Within HLE17, CsTiO6I (P312) (remark: doubtful) is found to have a direction-averaged hole mass m_h (harmonic mean) of 4.103 m_e.

Nb10SnPb (C2/m) (-1.5% [100] uniaxial strain) was studied in DFT-PBEsol, where its lowest optical-branch frequency at the BZ center (negative for an imaginary mode) equals 62.48 1/cm.

Sc2AlHg (Fm-3m) was studied in MS0, where its formation enthalpy equals -0.53 eV/atom.

Within DFT-PBEsol, TaVN (P-3m1) (at the lattice parameters of TaNbN) is found to have a resistivity ρ at 300 K of 27.0 μΩ cm.